Calculated properties

| compound | space group | system | functional | remark | result |
|---|---|---|---|---|---|
| clean Ta(110) | - | Si atom (in C4H12NSi; bonded to N and 2 C, and to 3 Ta of the surface) of reacted SiMe2(NMe2)2 (split into C4H12NSi (on Ta), C2H5N (on Ta) and H (on Ta)), adsorbate coverage of 0.81 per nm² | r²SCAN ΔSCF on r²SCAN+rVV10 geometries | not checked against measurements; other products may be lower | core-level Si 2p3/2 binding-energy shift (relative to Si bonded to 2 N and 2 C in gaseous SiMe2(NMe2)2, after adding the adsorbate-free surface's work function) -0.87 eV; initial-state part of the Si 2p3/2 shift (relative to Si bonded to 2 N and 2 C in gaseous SiMe2(NMe2)2, after adding the adsorbate-free surface's work function) 1.92 eV; final-state (screening) part of the Si 2p3/2 shift (relative to Si bonded to 2 N and 2 C in gaseous SiMe2(NMe2)2, after adding the adsorbate-free surface's work function) -2.79 eV |
| o-hafnium(IV) oxide | Pca21 | silicon at the hafnium position neighboring titanium at the hafnium position (SiHf–TiHf), charge +1, spin 1/2, about C1 symmetry, nucleus: O with 1 Si at 1.86 Å and 2 Hf at 2.08 to 2.21 Å, 2.27 Å from the atom with the most spin | HSE | a lower, rearranged state exists; the electron may be partly the host's own | oxygen-17 hyperfine interaction tensor eigenvalue closest to zero -5.90 MHz; intermediate-magnitude principal value of the ¹⁷O hyperfine tensor -6.49 MHz; ¹⁷O principal hyperfine coupling constant (largest in magnitude) -114 MHz; core spin-polarisation contribution to A_iso(¹⁷O) 30.5 MHz |
| CaF2 | Fm-3m | La on Ca's site next to Na on Ca's site, charge 0, atom: Na with 8 F at 2.35 to 2.51 Å, part of the defect | r²SCAN | - | QTAIM atomic charge of Na in the ground state 0.91 e |
| antipolar orthorhombic (Pbca) HfO2 with Sr on 6.25% of the cation sites and Nb on 12.5% of the cation sites | - | stress-free, one quasi-random Hf26Nb4Sr2O64 cell | r²SCAN | not checked against measurements | min(apc, bpc, cpc) 5.024 Å; median of the three pseudocubic lattice parameters 5.086 Å; longest edge of the pseudocubic cell 5.248 Å |
| IGZO | R3m | arsenic at the oxygen position (AsO), ordered cell, site: O (nearest neighbors 1 Ga, 3 Zn), charge state: -1, defect conc.: 1e20 cm^-3, temperature: 300 K, relaxation-time approx., carrier scattering excluded | r²SCAN + T-matrix and Boltzmann transport | this method missed its lab check on dopants that give free carriers; the defect's scattering is probably a little low; the change in the bonds probably reaches beyond the atoms calculated; the real, disordered material conducts heat much less well | frequency below which phonons carry 50% of the heat 1.3 THz; Λph at 50% cumulative κph 230 nm |
| a-In–Ga–Zn–O with cation ratio In:Ga:Zn = 5:1:3 | - | In atom (neighbours O at 2.12, 2.18, 2.21, 2.25 and 2.26 Å; H at 1.95 Å; nearest metal In at 3.10 Å; 1.95 Å from the defect) at an O vacancy holding one H (charge +1; as H on metal; the missing O was bonded to 4 In; nearest metals In at 2.0 Å, In at 2.0 Å, In at 2.3 Å, In at 3.6 Å and In at 3.6 Å) | r²SCAN | such values missed their lab check, which had only other elements; a learned potential made the glass | quadrupole coupling constant C_Q of ¹¹⁵In 87 MHz; electric field gradient asymmetry parameter 0.57 |
| atomic C adlayer on Rh(100) | - | surface cell area 1.16 nm² | r²SCAN+rVV10//rev-vdW-DF2 | - | ΔEf per adsorbate at 0.9 nm^-2 vs. CH4(g) and H2(g), mean 0.63 eV; ΔEf per adsorbate at 3.4 nm^-2 vs. CH4(g) and H2(g), mean 0.69 eV; ΔEf per adsorbate at 5.2 nm^-2 vs. CH4(g) and H2(g), mean 0.85 eV; ΔEf per adsorbate at 6.9 nm^-2 vs. CH4(g) and H2(g), mean 0.94 eV; ΔEf per adsorbate at 8.6 nm^-2 vs. CH4(g) and H2(g), mean 1.14 eV; ΔEf per adsorbate at 10.3 nm^-2 vs. CH4(g) and H2(g), mean 1.26 eV |
| a-GaZnO (Ga:Zn = 1:5) | - | Zn atom (bonded to 4 O; 3.37 Å from the defect) at an O vacancy (charge 0; the missing O was bonded to 2 Ga and 1 Zn; nearest metals Ga at 1.6 Å, Ga at 1.8 Å, Zn at 2.5 Å, Zn at 3.0 Å and Zn at 3.4 Å) | HSE06 on r²SCAN geometries | such values missed their lab check; a learned potential made the glass | ⁶⁷Zn NQCC (C_Q) 21.6 MHz |
| diamond (carbon) | - | substitutional mercury impurity (HgC), charge +1, spin 3/2, about Td symmetry, nucleus: Hg with 4 C at 1.94 Å, part of the defect, 1.94 Å from the atom with the most spin | DD-PBE0 on HSE06 geometries | the isotropic part lacks core polarization | Fermi contact hyperfine coupling of ¹⁹⁹Hg -1083 MHz; anisotropic ¹⁹⁹Hg hyperfine constant b (A∥ = a + 2b) 0.00 MHz |
| amorphous Ga-Zn oxide (Ga:Zn = 1:2) | - | Zn atom (neighbours O at 1.96, 2.06, 2.09 and 2.23 Å; nearest metal Zn at 2.72 Å; 5.21 Å from the defect) at an O vacancy holding one H (charge 0; as H on metal; the missing O was bonded to 2 Ga and 1 Zn; nearest metals Zn at 1.6 Å, Ga at 2.0 Å, Ga at 2.6 Å, Ga at 3.2 Å and Zn at 3.2 Å) | r²SCAN | a learned potential made the glass; it may ionize in a larger cell; this form is never the stable one in HSE06 | atomic s spin population ρs in the PAW sphere 0.031 electrons; on-site p spin magnetisation within the PAW radius 0.037 electrons; on-site d spin population (PAW sphere) 0.020 electrons |
| zinc-blende GaAs | F-43m | C on As's site next to Ga on As's site, charge -1, Cs symmetry, local vibrational mode: the highest of 3 | RPBE at r²SCAN's lattice | the structure may be metastable in r2SCAN; may depend on the cell's size and k-points | harmonic vibrational frequency 585 1/cm |
| magnesium monoxide | Fm-3m | lithium at the magnesium position neighboring titanium at the magnesium position (LiMg–TiMg), charge 0, spin 1/2, about Cs symmetry, nucleus: Ti with 6 O at 1.97 to 2.13 Å, part of the defect and with the most spin | PBEsol on HSE06 geometries | not checked against measurements | quadrupole coupling constant eQV_zz/h for titanium-47 30.7 MHz |
| unpassivated NiO(100) surface | - | etch step CCl4(g) → CCl3 (on 2 Ni) + Cl (on 1 Ni), where the CCl3 is held only through its Cl, with no bond from its C to the surface (CCl4 breaking its C-Cl bond), 1.38 nm² surface cell | RPBE//r²SCAN+rVV10 | not checked against measurements; a spin crossing wasn't calculated; no Hubbard U | activation energy Ea, referenced to the adsorbed state 0.38 eV; transition-state energy relative to the separated reactants 0.78 eV; reverse activation energy 0.11 eV; overall energy barrier (largest energy rise from any state to any later state) 0.78 eV |
| first transition state in the aqueous cleavage of the Si-N bond of SiCl(OH)2-NHSiH3 (a cluster model of nitride with leftover Cl) by HF with HCl | - | 3 further explicit waters, etchant at 1 mol/L, its parts already together, associative path; at this point: Si-F forms | B3LYP-D4/C-PCM | - | Si–N distance to the leaving group 1.822 Å; imaginary frequency (absolute value) 195 1/cm; d(Si–F) of the forming bond 2.342 Å; ∠(forming bond, bond to LG) 77 degrees |
| bulk SnF4 | I4/mmm | etch reaction SnF4(s) + 2 H(Me2amd)(g) → SnF2(Me2amd)2(g) + 2 HF(g) (Me2amd = N,N'-dimethylacetamidinate) | rev-vdW-DF2//r²SCAN+rVV10 | only r2SCAN+rVV10 has a lab check's verdict | overall reaction energy per removed atom 0.77 eV |
| HfSiO4 | I41/amd | F on O's site next to a vacancy of Hf, charge 0, spin 1/2, about C1 symmetry, nucleus: Hf with 8 O at 2.11 to 2.27 Å, 4.59 Å from the atom with the most spin | HSE | this charge is never the stable one | net unpaired spin inside the atomic Voronoi polyhedron -0.001 electrons; integrated d spin density inside the atomic PAW sphere -0.001 electrons |
| ZnO(0001) (wurtzite, hydroxylated, 5.6 bridging OH/nm²) | - | surface Zn atom (bonded to 3 O, and to O of the adsorbate; 1.3 Å below the adsorbate-free surface's top heavy atom) beside the adsorbed product of the step O-SnMe3* + H2O → O-SnMe2(OH)* + CH4 (earlier: SnMe4 binds at O-H and loses Me as CH4), adsorbate coverage of 0.92 per nm² | r²SCAN ΔSCF on r²SCAN+rVV10 geometries | its lab check passed, but had no case like this; the slab has an unscreened polarization field; the product may have lower forms | screening component of the substrate-referenced zinc 2p3/2 binding-energy shift 0.13 eV |
| ZrO2(-111) (monoclinic, clean surface) | - | N atom (bonded to N and O) of intact adsorbed N2O, adsorbate coverage of 0.75 per nm² | PBEsol ΔSCF on r²SCAN+rVV10 geometries | its lab check passed, but had no case like this; less sure, as electrons probably drifted into a level that the hole pulls down | BE(N 1s) relative to E_vac of the surface prior to adsorption (single-line experimental calibration) 410.66 eV |
| tungsten monocarbide | P-6m2 | tantalum diffusion by exchange with a vacancy, substitutional on the W site, paired with a W vacancy, chemical potentials limited by the elemental phases or spontaneous vacancy formation, competing compounds neglected | PBEsol on r²SCAN geometries | the same calculation in r2SCAN missed its lab check; diffusion in real samples may be far faster | activation energy for diffusion including vacancy formation in the tungsten-rich limit 10.55 eV; activation energy for diffusion including vacancy formation in the carbon-rich limit 10.06 eV |
| bare, unpassivated (001) surface of the C54 polymorph of TiSi2 | - | Si atom (bonded to 2 Cl, and to 2 Si and 2 Ti of the surface) of intact adsorbed SiCl2, adsorbate coverage of 0.64 per nm² | PBEsol ΔSCF on r²SCAN+rVV10 geometries | not checked against measurements; the thin slab distorts; the surface is metastable, as it has a lower form; at best metastable, as a reacted form is lower | shift in Si 2p3/2 core ionisation energy (binding energy plus adsorbate-free surface work function) relative to silicon attached to 2 Cl in SiCl2 gas -4.86 eV |
| OH/NH-terminated β-Si3N4(0001) (6.0 OH/nm², 6.0 NH/nm²) | - | etch step (*N)2(*NH)SiF + HF(g) + HF(g) → (*N)(*NH)SiF2 + *NH + HF(g) (HF breaking the Si-N back bond (to *N), with a second HF as the proton's relay), 1.50 nm² surface cell | RPBE//r²SCAN+rVV10 | not checked against measurements; the surface is metastable, as it has a lower form | coadsorption energy E_coads of both reactant molecules (negative = bound) -0.51 eV |
| Pt substituting for Ta in amorphous Ni50Ta50 | - | site average | RPBE on r²SCAN geometries | the same calculation in r2SCAN missed its lab check; a learned potential made the glass; only 2 sites gave a value; sites were chosen for an easy hop of the host's atom | activation energy offset from tantalum self-diffusion by vacancy hopping (migration energy difference minus vacancy binding energy) 0.59 eV |
| a-InGaO (In:Ga = 1:5) | - | Ga atom (bonded to 5 O at 1.90 to 2.00 Å), pristine, quenched model 5 | r²SCAN with semicore states | such values missed their lab check; a learned potential made the glass | ⁷¹Ga C_Q -13.9 MHz |
| Al2O3 on arsenic-terminated (001) GaAs | - | As dangling bond (backed by two Ga and one Al) (charge +1; 1.0 Å into the GaAs from the interface; nearest its centre are As at 0.0 Å, As at 2.5 Å and Ga at 2.5 Å) in a stack | PBEsol on HSE06 geometries | atoms' shifts narrowly missed their lab check; one small model of the interface | defect-induced ΔEB(O 1s) (initial state, one atom 3.4 Å from the defect center, lower of 2 distinct values there) 0.23 eV; defect-induced O 1s BE shift without final-state effects (one atom 3.4 Å from the defect center, higher signed value of the 2 site types there) 0.31 eV; initial-state shift in the 2p binding energy of one aluminum atom caused by the defect centered 3.8 Å away 0.33 eV; initial-state shift in the 3d binding energy of one arsenic atom caused by the defect centered 3.8 Å away 0.17 eV; initial-state ΔBE(As 3d) due to the defect (avg. of 2 atoms, 3.9 Å from defect center) 0.18 eV; initial-state shift in the 2p binding energy of one gallium atom caused by the defect centered 3.9 Å away 0.31 eV |
| ferroelectric Pca2_1 Hf0.5Zr0.5O2(001) film sandwiched between Ti-terminated TiN(111) electrodes under short-circuit conditions | - | 8 cation planes thick, ordered alloy, rock-salt TiN strained to fit the film, single domain, polarization counted from cubic fluorite, with Ga in place of all the outermost cations and 1/2 O removed for each outermost cation at its top interface, polarized away from the top interface | r²SCAN+rVV10 | not checked against measurements; an interface reacted; the film became distorted at an interface | E⊥ in the film (normal to the film plane, negative if opposing P) -10.1 MV/cm |
| Ga2O3 in the amorphous phase | - | O atom (of a hydroxyl; neighbours Ga at 1.86 Å (which has 4 O), Ga at 1.91 Å (5 O); H at 0.991 Å; 0.99 Å from the defect) at interstitial H (charge -1; as a hydroxyl; nearest metals Ga at 2.5 Å, Ga at 2.5 Å, Ga at 2.7 Å, Ga at 3.2 Å and Ga at 3.2 Å) | r²SCAN | such values missed their lab check; a learned potential made the glass; metals trap two of the electrons | ¹⁷O quadrupolar coupling constant C_Q 7.03 MHz; electric field gradient asymmetry parameter 0.79 |
| bare, unpassivated (100) TiN | - | surface Ti atom (bonded to 5 N, and to O of the adsorbate; level with the adsorbate-free surface's top heavy atom) beside intact adsorbed WOCl4, adsorbate coverage of 0.86 per nm² | PBEsol ΔSCF on r²SCAN+rVV10 geometries | its lab check passed, but had no case like this; its calibration, in a metal, may not carry over | Ti 2p3/2 core-level binding energy relative to EF (calibrated against one experimental peak) 454.97 eV |
| thermal ALD of ZrSi2 on Si-terminated ZrSi2(021) (axes c < a < b) from ZrF4, then Si3H8 | - | doses: 10 Pa for 2 s then 100 Pa for 10 s, with 5 s purges | a mean-field microkinetic model on RPBE//rev-vdW-DF2 (worse than guessing on published processes) | this model missed its lab check; some by-products' volatility is assumed; no growth of ZrSi2; that may be false, as this functional puts deposition too far uphill | net Si deposition per ALD cycle at 100 °C 0.00 atoms/nm²; net Zr deposition per ALD cycle at 100 °C 0.00 atoms/nm²; net Si deposition per ALD cycle at 200 °C 0.00 atoms/nm²; net Zr deposition per ALD cycle at 200 °C 0.00 atoms/nm²; net Si deposition per ALD cycle at 300 °C 0.00 atoms/nm²; net Zr deposition per ALD cycle at 300 °C 0.00 atoms/nm² |
| wurtzite aluminium nitride | P63mc | magnesium interstitial (Mg_i), isotropic average, with 1e20 neutral defects per cm³ | r²SCAN + T-matrix and Boltzmann transport | this method missed its lab check | κph at 300 K for a 20 nm phonon-boundary scattering length 22.9 W/m-K; κph at 300 K for a 100 nm phonon-boundary scattering length 41.1 W/m-K; κph at 300 K for a 1000 nm phonon-boundary scattering length 67.6 W/m-K |
| Ir(CH2CHCH2)(CO)2* → Ir(CH2CHCH2)(CO)* + CO* on Ir(100) | - | - | harmonic transition-state theory on r²SCAN+rVV10//rev-vdW-DF2 | the same calculation in rev-vdW-DF2 missed its lab check on barriers | log10 of the forward rate constant in s⁻¹ at 200 °C 12.5; log10 of the forward rate constant in s⁻¹ at 300 °C 12.6; log10 of the forward rate constant in s⁻¹ at 400 °C 12.6; log10 of the site-normalized backward rate constant in s⁻¹ at unit coverages, 300 °C 7.0 |
| N diffusion along the coincidence interface of Rh(111) with N-terminated WC-type TaN(0001) | - | 16:13 coincidence cell, rotation angle 13.9°, TaN strained by 1.5% and 1.5% | RPBE | the same calculation in r2SCAN missed its lab check; an idealized interface | segregation energy from the energetically most favorable site in bulk rhodium (negative if exothermic) -0.39 eV |
| alpha-germanium | - | substitutional arsenic impurity neighboring a substitutional phosphorus impurity (AsGe–PGe), total magnetic moment 1 μB for q = +1 and 0 μB for q = 0, metastable configuration at q = 0 | HISS + one-dimensional multiphonon theory with HSE06 coupling | the pair isn't bound at some charges; such values missed their lab check badly, and real capture can be far faster | hole capture cross-section σp at 300 K via direct multiphonon emission, defect charge q = 0 before capture 1.9e-17 cm² |